DFT results

- orthorhombic Ni$_{5}$Al$_{3}$ (space group Cmmm, no. 65), O at a vacancy of Ni near Ni on Al's site, replacing one 2b Al atom, with the a axis shorter than b: GGA-PBEsol (remark: not checked against measurements; probably only metastable against splitting into two defects; it's magnetic in only some functionals) formation energy relative to that of off-center O on Al's site, at the 2b Al site -0.65 eV